amorphous Ta2O5 network, one H2O molecule; transition-state theory on r²SCAN on r²SCAN+rVV10 geometries (remark: not checked against measurements; a learned potential made the glass; may hold only below about 10^-4 Pa; for the intact gas, which may also react with the glass; uncertain by an order of magnitude or more; a real film may be far more permeable; in some cells a lower path may be missing, or the top is approximate, as no saddle converged, or the gas reacts beyond the saddle, or one of the path's saddles is unconfirmed, so the barrier may be too low); log10 of the permeability in mol/(m s Pa) (dilute gas, 25 °C, median over 5 cells): -37.2
organosilicate glass (SiCOH) with two methyl groups to three Si (modelled as Si27C18O45H54), one Xe atom, at one cell's bottleneck, centred 1.8 Å from the nearest atom of the undisturbed glass, closest contact Xe to H 2.89 Å; transition-state theory on r²SCAN+rVV10 (remark: not checked against measurements; the glass is a bond-switching model; the top is approximate, as no saddle converged; uncertain by an order of magnitude or more; a real film may be far more permeable); log10 of the permeability in mol/(m s Pa) (that cell's, dilute gas, 25 °C): -21.3; log10 of the permeability in mol/(m s Pa) (that cell's, dilute gas, 200 °C): -18.6; log10 of the permeability in mol/(m s Pa) (that cell's, dilute gas, 400 °C): -17.2